At the r2SCAN level, MgTcO₃ (space group R3̄) shows a computed energy band gap of 2.15 eV.
At the HSE06 level, SrAu₂S₂ (space group I4₁/amd) shows a computed energy band gap of 2.58 eV.
According to r2SCAN+rVV10, Sb2O3 (space group Fd-3m) (no spin) has a computed energy band gap of 3.40 eV. Experiment gives Sb2O3 (senarmontite, Fd-3m) a band gap of 4.2 eV.
At the r2SCAN+U level, Au₅VO₄ (space group P2/c) (nonmagnetic calculation) shows a computed energy band gap of 0.00 eV.
At the r2SCAN level, La8Be7AlGe4Si4 (space group P63mc) shows a computed energy band gap of 0.00 eV.
At the r2SCAN+U level, SrMn₃O₄ (space group C2/m) shows a computed energy band gap of 1.94 eV.
According to r2SCAN, Ba₂Mg₃O₅ (space group Cmcm) has a computed energy band gap of 3.23 eV.
According to r2SCAN, ScRuSn₂ (space group Pnma) has a computed energy band gap of 0.00 eV.
According to PBEsol, Y6Co13Cu5 (space group R-3m) has a computed energy band gap of 0.00 eV.
At the r2SCAN level, Mo₆Co₅Si₇ (space group Cmcm) shows a computed energy band gap of 0.00 eV.
According to r2SCAN+rVV10, La₂SiN₂S₂ (space group P2₁) has a computed energy band gap of 2.72 eV.
According to HSE06, Lu₃MgZrN₅ (space group Cm) has a computed energy band gap of 1.29 eV.
At the HSE06 level, CeY2H6 (space group Immm) shows a computed energy band gap of 0.00 eV.
At the r2SCAN level, Sc2CrS4 (space group I41/amd) shows a computed energy band gap of 0.21 eV.
According to r2SCAN, Ir₃Te (space group P4/nmm) has a computed energy band gap of 0.00 eV.
At the HSE06 level, Ca₃LaMn₂Ge₂O₁₂ (space group P1̄) shows a computed energy band gap of 0.00 eV.
According to r2SCAN+rVV10, GeSe₃S (space group P3₁) has a computed energy band gap of 1.74 eV.
At the HSE06 level, BeMn₃O₄ (space group I4̄2m) shows a computed energy band gap of 2.43 eV.
According to r2SCAN+rVV10, Pd₂S (space group P4̄m2) (nonmagnetic calculation) has a computed energy band gap of 0.00 eV.
At the r2SCAN+rVV10 level, V₃NiSb₅ (space group P1̄) shows a computed energy band gap of 0.00 eV.
According to r2SCAN, Cu₂CoSiTe₄ (space group I4̄2m) has a computed energy band gap of 0.46 eV.
At the r2SCAN+rVV10 level, Mg₅CBi₂ (space group C2/m) (remark: without spin-orbit coupling) shows a computed energy band gap of 0.11 eV.
At the r2SCAN level, Ag₃Al (space group Pm3̄m) (nonmagnetic calculation) shows a computed energy band gap of 0.00 eV.
At the HSE06 level, CaMnBeAs₂ (space group P3m1) shows a computed energy band gap of 1.46 eV.
At the r2SCAN+rVV10 level, LiSc₂O₂N (space group P3̄m1) shows a computed energy band gap of 2.36 eV.
At the HSEsol level, Cs₂Cd₅Te₆ (space group P4̄m2) shows a computed energy band gap of 1.24 eV.
According to r2SCAN+rVV10, CoPt2Te4 (space group P3m1) (no spin) has a computed energy band gap of 0.00 eV.
At the HSE06 level, Zn₂Fe₂Tc₂O₉ (space group P3̄c1) shows a computed energy band gap of 2.63 eV.
At the HSE06 level, CsFeO2 (space group Cmce) shows a computed energy band gap of 4.42 eV.
At the optB86b-vdW level, BiGaO3 (space group R3c) shows a computed energy band gap of 3.07 eV.
At the r2SCANh level, SrCaGe₂O₆ (space group Pmn2₁) shows a computed energy band gap of 2.96 eV.
According to r2SCANh, NbPO₅ (space group C222₁) has a computed energy band gap of 3.84 eV.